Within PBE+D3, an ultrathin sheet of antimony selenide (space group Pnma) (number of layers: 1) is found to have a calculated band gap of 0.8 eV. Experimentally, bulk Sb2Se3 (Pnma) has a band gap of 1.2 eV (300 K). Within r²SCAN+D3(BJ), Cu3AgCl4 (space group P-43m) (remark: doubtful: it includes the strain energy of another functional's geometry) is found to have an energy of mixing from CuCl and AgCl in the F-43m structure of 8.527 meV/atom. Fe6CoNiB8 (space group C2) was studied in GGA-PBEsol, where its formation energy equals -0.4 eV per atom. Mn3Ir2Al3 (space group P-6m2) was studied in TPSS (remark: doubtful: the average over energy may be far from the value at the Fermi level itself, and can even change the other way), where its spin polarisation near the Fermi level equals -0.35 %. Within GGA-PBEsol, a (110) slab of AlCu (space group P4/mmm) (14.0 Å thick layer) is found to have a mean distance to the nearest neighbour of 2.557 Å, a distance between the film's outermost nuclei of 12.31 Å and a shortest distance between two atoms of 2.506 Å. potassium hydride (space group Fm-3m) was studied in LAK, where its calculated smallest direct gap equals 3.936 eV. Within optB88-vdW, umangite (Cu3Se2) is found to have a calculated band gap of 0.0 eV. Within r²SCAN+D3(BJ), a (110) slab of indium nitride (space group F-43m) (5.3 Å thick layer) (remark: doubtful: it includes the strain energy of another functional's geometry) is found to have a surface energy of 1.8 J/m². A neutral V_As center (site 4 of 4) in GaAl2BAs4 (space group Pm) (supercell size: 32 atoms, reference: pure elements) was studied in PBE+D3 (remark: doubtful: it includes the strain energy of another functional's geometry), where its formation energy equals 3.3 eV. Within LDA, a (010) slab of Bi3SbS2Te4 (space group Cm) (8.4 Å thick layer) is found to have an ionization energy of 4.8 eV. Within GGA-PBEsol, a (100) slab of Cu2TlSe2 (space group I4/mmm) (7.6 Å thick layer) is found to have a mean distance to the nearest neighbour of 2.519 Å, a distance between the film's outermost nuclei of 6.154 Å and a shortest distance between two atoms of 2.296 Å. The (001) surface of LaTiGe2 (space group Cmcm) (8.3 Å film) was studied in GGA-PBEsol, where its surface energy equals 1.4 J/m². A neutral V_Sb center in half-Heusler YPdSb (space group F-43m) (24-site supercell) was studied in GGA-PBE, where its mean outward shift of the defect site's first shell of neighbours equals 0.099 Å and its largest shift of a host atom equals 0.099 Å. A neutral H interstitial in Ge3N4 (space group I-43d) (28-atom cell, Ge-rich) was studied in LAK (remark: doubtful: it includes the strain energy of another functional's geometry), where its formation energy equals 2.1 eV. A neutral Cd vacancy (next to 4 S) in Cd5S2Se2Te (space group I-4m2) (30-atom cell, from the pure elements) was studied in GGA-PBE (remark: doubtful: it includes the strain energy of another functional's geometry), where its formation energy equals 3.5 eV. Within revTPSS, an ultrathin sheet of arsenic triselenide is found to have an electron effective mass of 0.95 electron masses. A (11-20) slab of InAlO3 (space group R3c) (7.7 Å thick layer) was studied in HSE06@PBE, where its calculated band gap equals 3.3 eV. The (0001) surface of 4H-Ge (space group P63/mmc) (19.7 Å film, hydrogen-capped) was studied in LDA, where its work function equals 4.4 eV. GeSi2N4 (space group Fd-3m) was studied in GGA-PBE, where its mean electronic relative permittivity equals 5.657, its long-wavelength refractive index (mean over directions) equals 2.378 and its birefringence (extraordinary less ordinary index) equals 0.000. Within GGA-PBEsol, the (100) surface of W2MoSi6 (space group C2/m) (7.8 Å film) is found to have a surface energy of 2.7 J/m². silver indium telluride chalcopyrite was studied in HSE06@PBE, where its calculated band gap equals 1.0 eV. Measurements on AgInTe2 (I-42d) find a band gap of 0.96 eV (chalcopyrite). Within revPBE+D3(BJ), zinc-blende CdSe (space group F-43m) is found to have a calculated band gap of 0.7 eV. In the lab, it shows a band gap of 1.7 eV (zincblende, 300 K). A (11-20) slab of silicon carbide (space group P3m1) (6.2 Å thick layer) was studied in GGA-PBEsol, where its surface energy equals 2.7 J/m². Experiment gives SiC (hexagonal, P63mc) a mean surface energy of 3 J/m². Within r²SCAN+D3(BJ), Sb2Se2Te (space group R-3m) is found to have a calculated band gap of 0.3 eV.